## bare θ-TaN(0001), ending in Ta, ordered monolayer of the thiol C8H18S (R-SH → RS* + ½ H2, R = octyl), 3.84 molecules per nm², 2 per cell
r2SCAN+rVV10 on rev-vdW-DF2 geometries results
remark: not checked against measurements
work function of the surface without the monolayer: 5.24 eV